First-principles data

crystal	system	method	remark	result
clean, distorted cubic TaN(100) surface	Cl atom (bonded to W) of intact adsorbed WCl5, adsorbed at a surface density of 0.65 × 10¹⁴ per cm²	PBEsol ΔSCF on r2SCAN+rVV10 geometries	not checked against measurements; the thin slab distorts; the surface is metastable, as it has a lower form; the slab is probably too thin, so it may be 0.4 eV off	Cl 2p3/2 binding energy shift relative to Cl bonded to H in gas-phase HCl (work function of the adsorbate-free surface added) -6.14 eV
bare C54-TiSi2(001)	Cl atom (bonded to Ti of the surface) of reacted TaCl5 (split into Cl4Ta (on Si and Ti) and Cl (on Ti)), coverage 0.64 per nm²	r2SCAN ΔSCF on r2SCAN+rVV10 geometries	not checked against measurements; the thin slab distorts; the surface is metastable, as it has a lower form; other products may be lower	ΔE_B(Cl 2p3/2) + Φ(adsorbate-free surface), relative to the average over 5 Cl bonded to Ta in gaseous TaCl₅ -4.15 eV; initial-state part of the Cl 2p3/2 shift (relative to Cl bonded to Ta in gaseous TaCl5, a mean over 5 such atoms, after adding the adsorbate-free surface's work function) -1.96 eV; final-state (screening) part of the Cl 2p3/2 shift (relative to Cl bonded to Ta in gaseous TaCl5, a mean over 5 such atoms, after adding the adsorbate-free surface's work function) -2.19 eV
amorphous HfO₂ surface at a coverage of 6.7 OH per nm²	Cl atom (bonded to Si, and to Hf of the surface; one of 2 alike) of intact adsorbed SiMe2Cl2, adsorbed at a surface density of 0.84 × 10¹⁴ per cm²	PBEsol ΔSCF on r2SCAN+rVV10 geometries	not checked against measurements; one small patch, and a learned potential made the glass; at best metastable, as a reacted form is lower; a bond of the surface opens	core-level Cl 2p3/2 binding-energy shift (relative to Cl bonded to Si in gaseous SiMe2Cl2) -2.88 eV
pristine copper (111) substrate	Cl atom (bonded to Si) of intact adsorbed SiCl3, adsorbed at a surface density of 1.14 × 10¹⁴ per cm²	RPBE ΔSCF on r2SCAN+rVV10 geometries	not checked against measurements	Cl 2p3/2 binding energy shift relative to Cl bonded to H in gas-phase HCl (work function of the adsorbate-free surface added) -3.71 eV
bare Al(111)	Cl atom (bonded to Al of the surface; one of 2 alike) of intact adsorbed Si2Cl6, coverage 0.91 per nm²	r2SCAN ΔSCF on r2SCAN+rVV10 geometries	not checked against measurements; partly dissociated, with a bond stretched by over 18%; at best metastable, as a reacted form is lower	Cl 2p3/2 binding energy shift relative to Cl bonded to Si in gas-phase Si₂Cl₆ (work function of the adsorbate-free surface added) -3.66 eV; Cl 2p3/2 BE shift, initial-state part (adsorbate-free surface WF added, reference: Cl bonded to Si in gas-phase Si₂Cl₆) -1.00 eV; electronic relaxation part of the work-function-corrected chlorine 2p3/2 XPS shift vs. Cl attached to Si in Si₂Cl₆ vapour (Φ of the adsorbate-free surface added) -2.66 eV
pristine cobalt (0001) substrate	Cl atom (in Cl4W; bonded to W, and to Co of the surface; one of 2 alike) of reacted WCl6 (split into Cl4W (on Co) and 2 × Cl (on Co)), adsorbed at a surface density of 1.19 × 10¹⁴ per cm²	r2SCAN ΔSCF on r2SCAN+rVV10 geometries	not checked against measurements; other products may be lower	Cl 2p3/2 binding energy shift relative to Cl bonded to W in gas-phase WCl₆ (work function of the adsorbate-free surface added) -2.29 eV; Cl 2p3/2 BE shift, initial-state part (adsorbate-free surface WF added, reference: Cl bonded to W in gas-phase WCl₆) -0.13 eV; electronic relaxation part of the work-function-corrected chlorine 2p3/2 XPS shift vs. Cl attached to W in WCl₆ vapour (Φ of the adsorbate-free surface added) -2.16 eV
amorphous SiO₂ surface at a coverage of 4.1 OH per nm²	Cl atom (in Cl3Ta; bonded to Ta; accepting an H bond from O; Cl-Ta 2.33 Å; one of 2 alike) of the adsorbed product of the step O-H* + O-TaCl4* → (O)2TaCl3* + HCl (earlier: TaCl5 binds at O-H and loses Cl as HCl), adsorbed at a surface density of 0.69 × 10¹⁴ per cm²	PBEsol ΔSCF on r2SCAN+rVV10 geometries	not checked against measurements; one small patch, and a learned potential made the glass; the surface is metastable, as it has a lower form; the product may have lower forms	Cl 2p3/2 core-level shift vs. the mean of the 5 Cl atoms bonded to Ta in gas-phase TaCl₅ -0.50 eV
pristine silver (111) substrate	Cl atom (in Cl4Mo; bonded to Mo, and to Ag of the surface; one of 3 alike) of the adsorbed product of the step MoCl5 → MoCl4* + Cl*, adsorbed at a surface density of 0.87 × 10¹⁴ per cm²	r2SCAN ΔSCF on r2SCAN+rVV10 geometries	not checked against measurements; may be in another magnetic state; the product may have lower forms; may include a change of magnetic state	Cl 2p3/2 binding energy shift relative to Cl bonded to H in gas-phase HCl (work function of the adsorbate-free surface added) -6.50 eV; electronic relaxation part of the work-function-corrected chlorine 2p3/2 XPS shift vs. Cl attached to H in HCl vapour (Φ of the adsorbate-free surface added) -6.18 eV
bare amorphous Al₂O₃ substrate	Cl atom (bonded to Al of the surface) of reacted SiMe3Cl (split into C3H9Si (on O) and Cl (on Al)), adsorbed at a surface density of 0.90 × 10¹⁴ per cm²	PBEsol ΔSCF on r2SCAN+rVV10 geometries	not checked against measurements; one small patch, and a learned potential made the glass; other products may be lower	Cl 2p3/2 binding energy shift relative to Cl bonded to Si in gas-phase trimethylchlorosilane -0.91 eV
H-terminated Si(100)-(2×1) (one H per dimer atom)	Cl atom (bonded to Mo, and to Si of the surface) of intact adsorbed MoOCl4, adsorbed at a surface density of 0.85 × 10¹⁴ per cm²	HSE06 ΔSCF on r2SCAN+rVV10 geometries	not checked against measurements; partly dissociated, with a bond stretched by over 18%; at best metastable, as a reacted form is lower; a bond of the surface opens	ΔBE(Cl 2p3/2) vs. Cl bonded to Mo in MoOCl₄(g) -1.59 eV
W(110), with half a layer of O in threefold hollows (2×1)	Cl atom (bonded to 3 W of the surface) of reacted SiMe3Cl (split into C3H9Si (on O) and Cl (on W)), coverage 0.88 per nm²	RPBE ΔSCF on r2SCAN+rVV10 geometries	not checked against measurements; other products may be lower	core-level Cl 2p3/2 binding-energy shift (relative to Cl bonded to Si in gaseous SiMe3Cl, after adding the adsorbate-free surface's work function) -1.13 eV
clean Ge(100)-p(2×2) with buckled dimers	Cl atom (bonded to Si, and to Ge of the surface) of intact adsorbed Si2Cl6, adsorbed at a surface density of 0.78 × 10¹⁴ per cm²	PBEsol ΔSCF on r2SCAN+rVV10 geometries	not checked against measurements; at best metastable, as a reacted form is lower	ΔBE(Cl 2p3/2) vs. Cl bonded to Si in Si₂Cl₆(g) -2.10 eV
Si₀.₅Ge₀.₅(100) with every Si–Ge dimer saturated by OH (on Si) and H (on Ge), adjacent dimers in a row oppositely oriented	Cl atom (bonded to B; one of 3 alike) of intact adsorbed BCl3, adsorbed at a surface density of 0.82 × 10¹⁴ per cm²	HSE06 ΔSCF on r2SCAN+rVV10 geometries	not checked against measurements; one random arrangement of the alloy	ΔBE(Cl 2p3/2) vs. Cl bonded to B in BCl₃(g) -3.07 eV
hydroxylated wurtzite ZnO(0001) (5.6 bridging OH/nm²)	Cl atom (bonded to O and Zn of the surface; accepting an H bond from O) of reacted Cl2 (split into Cl (on Zn) and Cl (on O and Zn)), adsorbed at a surface density of 0.92 × 10¹⁴ per cm²	HSE06 ΔSCF on r2SCAN+rVV10 geometries	not checked against measurements; the slab has an unscreened polarization field; other products may be lower; less sure, as electrons probably drifted into a level that the hole pulls down	Cl 2p3/2 binding energy shift relative to Cl bonded to Cl in gas-phase Cl₂ -3.84 eV
amorphous Ta₂O₅ surface at a coverage of 4.7 OH per nm²	Cl atom (in ClH2Si; bonded to Si; accepting an H bond from O) of reacted SiH2Cl2 (split into ClH2Si (on O) and Cl (on Ta)), adsorbed at a surface density of 0.79 × 10¹⁴ per cm²	HSE06 ΔSCF on r2SCAN+rVV10 geometries	not checked against measurements; one small patch, and a learned potential made the glass; the surface is metastable, as it has a lower form; other products may be lower	ΔBE(Cl 2p3/2) vs. Cl bonded to Si in SiH₂Cl₂(g) -1.72 eV
gaseous chlorodimethylaluminium (AlMe2Cl)	Cl atom (bonded to Al), isolated molecule	all-electron r2SCAN ΔSCF on r2SCAN+rVV10 geometries	its lab check passed, but lacked some of these elements	ΔBE(Cl 2p3/2) vs. Cl bonded to H in HCl(g) -2.02 eV
(111) surface of TiN with a full oxygen overlayer where the next nitrogen layer would lie and hydrogen on every third oxygen atom	Cl atom (bonded to Ta; one of 4 alike) of intact adsorbed TaCl5, adsorbed at a surface density of 1.08 × 10¹⁴ per cm²	PBEsol ΔSCF on r2SCAN+rVV10 geometries	not checked against measurements; an idealized termination; a bond of the surface opens	ΔE_B(Cl 2p3/2) + Φ(adsorbate-free surface), relative to the average over 5 Cl bonded to Ta in gaseous TaCl₅ -3.52 eV
clean (-111)-oriented monoclinic ZrO₂ surface	Cl atom (in Cl2P; bonded to P, and to Zr of the surface; one of 2 alike) of reacted PCl3 (split into Cl2P (on O and Zr) and Cl (on Zr)), adsorbed at a surface density of 0.75 × 10¹⁴ per cm²	PBEsol ΔSCF on r2SCAN+rVV10 geometries	not checked against measurements; other products may be lower	ΔBE(Cl 2p3/2) vs. Cl bonded to P in PCl₃(g) -1.71 eV
amorphous InGaZnO₄ surface at a coverage of 6.9 OH per nm²	Cl atom (in Cl3HOTa; bonded to Ta; accepting an H bond from O; one of 2 alike) of the adsorbed product of the step O-TaCl4* + H2O → O-TaCl3(OH)* + HCl (earlier: TaCl5 binds at O-H and loses Cl as HCl), adsorbed at a surface density of 0.86 × 10¹⁴ per cm²	PBEsol ΔSCF on r2SCAN+rVV10 geometries	not checked against measurements; one small patch, and a learned potential made the glass; the surface is metastable, as it has a lower form; the product may have lower forms	Cl 2p3/2 core-level shift vs. the mean of the 5 Cl atoms bonded to Ta in gas-phase TaCl₅ -2.42 eV
hydroxylated (0001) surface of hexagonal La₂O₃ with 10.0 OH groups per nm²	Cl atom (bonded to 2 La of the surface; accepting 3 H bonds from O) of reacted SiMe3Cl (split into C3H9Si (on O) and Cl (on La)), adsorbed at a surface density of 0.83 × 10¹⁴ per cm²	PBEsol ΔSCF on r2SCAN+rVV10 geometries	not checked against measurements; one of several forms of this termination; the surface is metastable, as it has a lower form; other products may be lower; a little less sure, as it converged slowly	Cl 2p3/2 binding energy shift relative to Cl bonded to Si in gas-phase trimethylchlorosilane -3.81 eV
clean AlN(10-10) surface	Cl atom (bonded to 2 Al of the surface) of reacted TaCl5 (split into Cl4Ta (on Al and N) and Cl (on Al)), adsorbed at a surface density of 1.08 × 10¹⁴ per cm²	r2SCAN ΔSCF on r2SCAN+rVV10 geometries	not checked against measurements; other products may be lower	Cl 2p3/2 core-level shift vs. the mean of the 5 Cl atoms bonded to Ta in gas-phase TaCl₅ -2.38 eV; initial-state part of the Cl 2p3/2 BE shift, referenced to Cl bonded to Ta in gaseous TaCl₅, mean over 5 such atoms -1.45 eV; final-state component of the Cl 2p3/2 core-level shift (CLS) vs. Cl bonded to Ta in gas-phase TaCl₅, mean of 5 such atoms -0.93 eV
bare NiSi (010) substrate (Pnma axes, b < a, c)	Cl atom (bonded to W, and to Si of the surface; one of 2 alike) of intact adsorbed WCl5, adsorbed at a surface density of 0.89 × 10¹⁴ per cm²	r2SCAN ΔSCF on r2SCAN+rVV10 geometries	not checked against measurements; the thin slab distorts; the surface is metastable, as it has a lower form; at best metastable, as a reacted form is lower	Cl 2p3/2 binding energy shift relative to Cl bonded to H in gas-phase HCl (work function of the adsorbate-free surface added) -3.54 eV; Cl 2p3/2 BE shift, initial-state part (adsorbate-free surface WF added, reference: Cl bonded to H in gas-phase HCl) 0.54 eV; electronic relaxation part of the work-function-corrected chlorine 2p3/2 XPS shift vs. Cl attached to H in HCl vapour (Φ of the adsorbate-free surface added) -4.08 eV
zinc-blende ZnS(110) with one H₂S per outermost Zn, two thirds intact and one third as SH + H	Cl atom (in Cl4Hf; bonded to Hf; Cl-Hf 2.37 Å) of reacted HfCl4 (turned into Cl4H2HfS (with H2S from the slab, on S and Zn)), adsorbed at a surface density of 0.82 × 10¹⁴ per cm²	HSE06 ΔSCF on r2SCAN+rVV10 geometries	not checked against measurements; the surface is metastable, as it has a lower form; other products may be lower	ΔBE(Cl 2p3/2) vs. Cl bonded to Hf in HfCl₄(g) -2.28 eV
Ir(111) with one fcc-bound O atom per four top-layer Ir atoms (2×2 periodicity)	Cl atom (bonded to 3 Ir of the surface) of reacted SOCl2 (split into ClOS (on Ir and O) and Cl (on Ir)), adsorbed at a surface density of 0.98 × 10¹⁴ per cm²	r2SCAN ΔSCF on r2SCAN+rVV10 geometries	not checked against measurements; other products may be lower	Cl 2p3/2 binding energy shift relative to Cl bonded to S in gas-phase SOCl₂ (work function of the adsorbate-free surface added) -2.34 eV; Cl 2p3/2 BE shift, initial-state part (adsorbate-free surface WF added, reference: Cl bonded to S in gas-phase SOCl₂) 0.93 eV; electronic relaxation part of the work-function-corrected chlorine 2p3/2 XPS shift vs. Cl attached to S in SOCl₂ vapour (Φ of the adsorbate-free surface added) -3.27 eV